Crystal & System & Theory & Remark & Intrinsic coercive field from the maximum slope of the switching path, forward [MV/cm] & Intrinsic switching field from the maximum slope of the energy path, backward [MV/cm] \\
\hline
polar orthorhombic (Pca21) HfO2 with Al on 12.5% of the cation sites, Ti on 6.25% of the cation sites and compensating vacancies on 3.12% of the O sites & stress-free, one quasi-random Hf26Al4Ti2O62 cell, uniform polarization reversal through the tetragonal structure & r2SCAN+rVV10 & this method missed its lab check; the polar phase is strongly distorted; includes an atom's hop to another site; the tetragonal structure is distorted; real films switch at far lower fields & 20.0 & 13.7 \\
ZrO$_2$ (Pca2₁) doped with Sn at 12.5% of the cation sublattice & zero external stress, single Zr$_{28}$Sn$_4$O$_{64}$ SQS cell, concerted ferroelectric switching by O migration across the cation layers via Pbcm & DFT (LDA) & the same calculation in r2SCAN+rVV10 missed its lab check; real films switch at far lower fields & 13.8 & 13.9 \\
wurtzite-structure GaN with 33.3% of its cation sites occupied by Y & (0001) film, 0% biaxial strain, Ga$_{32}$Y$_{16}$N$_{48}$ SQS cell, homogeneous polarization switching via the h-BN-like structure & DFT-r2SCAN & the same calculation in r2SCAN+rVV10 missed its lab check; real films switch at far lower fields & 27.6 & 28.2 \\
La,F-codoped polar orthorhombic HfO$_2$ (Pca2₁) with La on 12.5% of cation sites and F on 6.25% of anion sites & zero external stress, single Hf$_{28}$La$_4$O$_{60}$F$_4$ SQS cell, concerted ferroelectric switching by O migration across the cation layers via Pbcm & DFT-r2SCAN & the same calculation in r2SCAN+rVV10 missed its lab check; real films switch at far lower fields & 17.7 & 16.0 \\
wurtzite AlN with B on 2.08% of the cation sites & stress-free, one quasi-random Al47BN48 cell, uniform polarization reversal through the layered hexagonal structure & DFT-r2SCAN & the same calculation in r2SCAN+rVV10 missed its lab check; real films switch at far lower fields & 33.3 & 33.4 \\
ZrO$_2$ (Pca2₁) doped with Ge at 6.25% of the cation sublattice & ε = +1% (biaxial), (111) film, Zr$_{30}$Ge$_2$O$_{64}$ SQS supercell, uniform P reversal, spacer and polar layers trading places & r2SCAN+rVV10 & this method missed its lab check; real films switch at far lower fields & 5.6 & 5.6 \\
wurtzite-structure GaN with 33.3% of its cation sites occupied by In & (0001) film, -2% biaxial strain, Ga$_{32}$In$_{16}$N$_{48}$ SQS cell, homogeneous polarization switching via the h-BN-like structure & DFT (LDA) & the same calculation in r2SCAN+rVV10 missed its lab check; real films switch at far lower fields & 51.9 & 52.5 \\
polar orthorhombic (Pca21) Hf0.5Zr0.5O2 with Sb on 12.5% of the cation sites and compensating vacancies on 3.12% of the O sites & stress-free, one quasi-random Hf14Zr14Sb4O62 cell, uniform polarization reversal with oxygen crossing the cation planes, through Pbcm & r2SCAN+rVV10 & this method missed its lab check; real films switch at far lower fields & 17.2 & 13.9 \\
wurtzite-structure Ga$_{0.75}$Sc$_{0.25}$N with 50% of its cation sites occupied by Al & zero stress, one Al$_{24}$Sc$_{12}$Ga$_{12}$N$_{48}$ SQS supercell, coherent switching path through the planar layered-hexagonal structure & DFT-r2SCAN & the same calculation in r2SCAN+rVV10 missed its lab check; real films switch at far lower fields & 22.2 & 21.6 \\
calcium- and titanium-codoped wurtzite GaN, with 16.7% and 16.7% of cation sites occupied, respectively & zero stress, one Ga$_{32}$Ca$_8$Ti$_8$N$_{48}$ SQS supercell, coherent switching path through the planar layered-hexagonal structure & DFT-PBEsol & the same calculation in r2SCAN+rVV10 missed its lab check; real films switch at far lower fields & 24.4 & 24.4 \\
Pca2₁ Hf$_{0.5}$Zr$_{0.5}$O$_2$ with 3.12% Mg on cation sites, compensated by vacancies on 1.56% of O sites & (001) film, -2% biaxial strain, Zr$_{16}$Hf$_{15}$MgO$_{63}$ SQS cell, homogeneous polarization switching via the tetragonal phase & DFT (LDA) & the same calculation in r2SCAN+rVV10 missed its lab check; real films switch at far lower fields & 10.3 & 9.4 \\
Zn$_{0.67}$Mg$_{0.33}$O (wurtzite), Sn content 2.08% of cation sites, compensating cation vacancies 2.08% of cation sites & zero stress, one Zn$_{30}$Mg$_{16}$SnO$_{48}$ SQS supercell, coherent switching path through the planar layered-hexagonal structure & r2SCAN+rVV10 & this method missed its lab check; real films switch at far lower fields & 4.3 & 5.8 \\
polar orthorhombic ZrO$_2$ (space group Pca2_1) with 6.25% of the cations replaced by In and 6.25% by Nb & unstressed, one Zr$_{28}$In$_2$Nb$_2$O$_{64}$ SQS, uniform polarization inversion, polar → tetragonal → reversed polar & DFT (LDA) & the same calculation in r2SCAN+rVV10 missed its lab check; real films switch at far lower fields & 9.9 & 10.5 \\
calcium- and tantalum-codoped wurtzite AlN, with 25% and 12.5% of cation sites occupied, respectively & zero stress, one Al$_{30}$Ca$_{12}$Ta$_6$N$_{48}$ SQS supercell, coherent switching path through the planar layered-hexagonal structure & DFT (LDA) & the same calculation in r2SCAN+rVV10 missed its lab check; real films switch at far lower fields & 16.3 & 12.4 \\
Pca2₁ ZrO$_2$ with 6.25% Dy on cation sites, compensated by vacancies on 1.56% of O sites & unstressed, one Zr$_{30}$Dy$_2$O$_{63}$ SQS, uniform polarization inversion, polar → tetragonal → reversed polar & r2SCAN+rVV10 & this method missed its lab check; real films switch at far lower fields & 7.5 & 5.4 \\
wurtzite AlN with Mg on 8.33% of the cation sites and Ti on 8.33% of the cation sites & (0001) film at -3% biaxial strain, one quasi-random Al40Mg4Ti4N48 cell, uniform polarization reversal through the layered hexagonal structure & r2SCAN+rVV10 & this method missed its lab check; real films switch at far lower fields & 44.5 & 43.4 \\
Pca2_1 HfO$_2$:(Y,Si) with 6.25% Y and 3.12% Si on the cation sublattice and 1.56% charge-compensating V_O on the O sublattice & zero external stress, single Hf$_{29}$Y$_2$SiO$_{63}$ SQS cell, concerted ferroelectric switching by O migration across the cation layers via Pbcm & DFT (LDA) & the same calculation in r2SCAN+rVV10 missed its lab check; real films switch at far lower fields & 21.7 & 21.3 \\
Pca2₁ Hf$_{0.5}$Zr$_{0.5}$O$_2$ with 12.5% La on cation sites, compensated by vacancies on 3.12% of O sites & zero external stress, single Hf$_{14}$Zr$_{14}$La$_4$O$_{62}$ SQS cell, concerted ferroelectric switching by O migration across the cation layers via Pbcm & DFT-r2SCAN & the same calculation in r2SCAN+rVV10 missed its lab check; includes an atom's hop to another site; real films switch at far lower fields & 16.4 & 32.7 \\
calcium- and silicon-codoped wurtzite AlN, with 8.33% and 8.33% of cation sites occupied, respectively & (0001) film, +1% biaxial strain, Al$_{40}$Ca$_4$Si$_4$N$_{48}$ SQS cell, homogeneous polarization switching via the h-BN-like structure & r2SCAN+rVV10 & this method missed its lab check; real films switch at far lower fields & 37.1 & 37.6 \\
Pca2_1 ZrO$_2$:(Al,Ce) with 6.25% Al and 3.12% Ce on the cation sublattice and 1.56% charge-compensating V_O on the O sublattice & unstressed, one Zr$_{29}$Al$_2$CeO$_{63}$ SQS, uniform polarization inversion, polar → tetragonal → reversed polar & r2SCAN+rVV10 & this method missed its lab check; real films switch at far lower fields & 7.9 & 7.9 \\
ZrO$_2$:Sn (polar orthorhombic, Pca2_1) with Sn on 3.12% of cation sites and 3.12% of O sites vacant, the vacancies uncompensated & zero external stress, single Zr$_{31}$SnO$_{62}$ SQS cell, concerted ferroelectric switching by O migration across the cation layers via Pbcm & DFT-r2SCAN & the same calculation in r2SCAN+rVV10 missed its lab check; real films switch at far lower fields & 13.5 & 12.1 \\
HfO$_2$ (Pca2₁) doped with Ti at 6.25% of the cation sublattice & ε = -3% (biaxial), (001) film, Hf$_{30}$Ti$_2$O$_{64}$ SQS supercell, uniform P reversal, spacer and polar layers trading places & DFT (LDA) & the same calculation in r2SCAN+rVV10 missed its lab check; real films switch at far lower fields & 20.9 & 20.9 \\
ZnO (wurtzite), Ti content 2.08% of cation sites, compensating cation vacancies 2.08% of cation sites & zero stress, one Zn$_{46}$TiO$_{48}$ SQS supercell, coherent switching path through the planar layered-hexagonal structure & DFT-r2SCAN & the same calculation in r2SCAN+rVV10 missed its lab check; real films switch at far lower fields & 16.5 & 16.4 \\
wurtzite-structure GaN with 33.3% of its cation sites occupied by Y & zero stress, one Ga$_{32}$Y$_{16}$N$_{48}$ SQS supercell, coherent switching path through the planar layered-hexagonal structure & DFT-PBEsol & the same calculation in r2SCAN+rVV10 missed its lab check; real films switch at far lower fields & 20.8 & 21.2 \\